Simulation summary

Nb-Mo-Ir compound NbMo2Ir (space group Ama2, #40) by SCAN+rVV10 -> density of states within about 0.4 eV of the Fermi level 0.938 states/eV per atom